Calculated properties

At the PBEsol level, a Ga substitutional on Sn (Ga_Sn) in trigonal Pd2AgSn2 [P-3m1] (1-in-12 replacement) shows a N(E) within ~0.4 eV of E_F of 0.312 states/eV per atom.
According to PBEsol, a Mg substitutional on In (Mg_In) (site 1 of 2) in tetragonal Sc12In3Sn [P4/mmm] (1-in-6 replacement) has a N(E) within ~0.4 eV of E_F of 1.464 states/eV per atom.
At the LDA level, a neutral B interstitial in LaAl4 [I4/mmm] (25-atom cell) shows a N(E) within ~0.4 eV of E_F of 0.454 states/eV per atom.
At the LDA level, a Ni substitutional on Au (Ni_Au) in beta-Ti3Au (25% Ni-doped) shows a N(E) within ~0.4 eV of E_F of 1.111 states/eV per atom.
At the TM level, a neutral Zn antisite on the Ge site (Zn_Ge) (3-fold site) in trigonal CaZnGe [P31m] (cell size N_atoms = 27) shows a N(E) within ~0.4 eV of E_F of 0.239 states/eV per atom.
At the HSE06 level, orthorhombic ordered Ag7Sn0.5Ge0.5 [Amm2] shows a N(E) within ~0.4 eV of E_F of 0.255 states/eV per atom.
At the MS-B86bl level, a neutral Te antisite on the Sb site (Te_Sb) in rhombohedral Y2SbTe [R-3m] (cell size N_atoms = 28) shows a N(E) within ~0.4 eV of E_F of 0.398 states/eV per atom.
At the PBEsol level, trigonal CuPtF6 [P-31c] shows a N(E) within ~0.4 eV of E_F of 0.401 states/eV per atom, a spin polarisation of the electronic states near the Fermi level of -79.35 % and a largest local magnetic moment (spin contribution) of 0.668 μ_B.
According to HSE06, a neutral O vacancy in SrB2NbO6 [R-3] (30-atom cell) has a N(E) within ~0.4 eV of E_F of 0.186 states/eV per atom.
According to MS-PBEl, rhombohedral ZrNb3Ru [R3m] has a N(E) within ~0.4 eV of E_F of 0.853 states/eV per atom.
According to PBEsol, Ba3Rh3CuIr2Sn6 [F222] (remark: doubtful: it relaxed to a cell whose proportions differ from the given one's by over 8%) has a N(E) within ~0.4 eV of E_F of 0.553 states/eV per atom and an alloy formation enthalpy from the I-4m2 parent compounds BaRhIrSn2 and BaRhCuSn2 of -0.606 meV atom⁻¹.
At the PBEsol level, a Sb substitutional on vanadium (Sb_V) in cubic VRh3 [Pm-3m] (1-in-8 replacement) shows a N(E) within ~0.4 eV of E_F of 0.738 states/eV per atom.
At the PBEsol level, tetragonal ordered Ta0.625Nb0.375C [P4/mmm] shows a N(E) within ~0.4 eV of E_F of 0.330 states/eV per atom.
According to r²SCAN+D3(BJ)-ATM, orthorhombic W2Mo2Ru10AgIr [Imm2] has a N(E) within ~0.4 eV of E_F of 0.707 states/eV per atom.
At the HISS level, Ag substituting for Ru in LaYRuPd [F-43m] (1 in 8) shows a N(E) within ~0.4 eV of E_F of 0.413 states/eV per atom.
At the HSE06 level, triclinic Pt2Pd8Sn [P-1] shows a N(E) within ~0.4 eV of E_F of 0.813 states/eV per atom.
At the HSE06 level, a Fe substitutional on Mo (Fe_Mo) (site 2 of 2) in hexagonal Mo3Ru5 [P-6m2] (8.33% Fe-doped) shows a N(E) within ~0.4 eV of E_F of 0.702 states/eV per atom.
According to r2SCAN, a neutral Hf vacancy defect (v_Hf) in tetragonal Hf2ZrInC [P4/mmm] (cell size N_atoms = 30) has a N(E) within ~0.4 eV of E_F of 0.473 states/eV per atom.
At the LDA level, tetragonal Ag2CuTiS4 [I-42m] shows a N(E) within ~0.4 eV of E_F of 0.542 states/eV per atom.
At the r2SCAN level, a Nb substitutional on Zr (Nb_Zr) (14-fold site) in orthorhombic ZrCoSi2 [Immm] (1-in-8 replacement) shows a N(E) within ~0.4 eV of E_F of 0.355 states/eV per atom.
According to r²SCAN+D3(BJ), a Ga substitutional on Si (Ga_Si) in tetragonal HfRh4Zn2Si [P4/mmm] (1-in-4 replacement) has a N(E) within ~0.4 eV of E_F of 0.217 states/eV per atom.
According to r2SCAN, an Au substitutional on Pt (Au_Pt) in tetragonal Ru5Pt4 [I4/mmm] (1-in-12 replacement) has a N(E) within ~0.4 eV of E_F of 0.943 states/eV per atom.
At the r2SCAN level, a Mn substitutional on Ni (Mn_Ni) in tetragonal NbNi2Zn3 [P4/mmm] (1-in-8 replacement) shows a N(E) within ~0.4 eV of E_F of 0.524 states/eV per atom, a spin polarisation of the electronic states near the Fermi level of -6.43 % and a largest local magnetic moment (spin contribution) of 3.822 μ_B.
According to BEEF-vdW, a S substitutional on Te (S_Te) in kotulskite (PdTe) (1-in-16 replacement) has a N(E) within ~0.4 eV of E_F of 0.571 states/eV per atom.